{"compound": "ZrTiMn2Co2", "space_group": "No. 44", "system": "1 + 1 superlattice", "method": "PBEsol+DMFT", "largest screened d-shell local moment in the paramagnetic phase [Bohr magnetons]": 0.758, "max. d-shell μ_inst [Bohr magnetons]": 2.145, "m*/m_band": 1.655}